monoclinic Hg₂CdS₂Se (space group C2), neutral vacancy on the Se sublattice, periodic cell with 24 atoms
functional: r²SCAN+D3(BJ)
average outward displacement of the defect's nearest neighbors: -0.471 Å
maximum displacement of a host atom from its unrelaxed position: 0.583 Å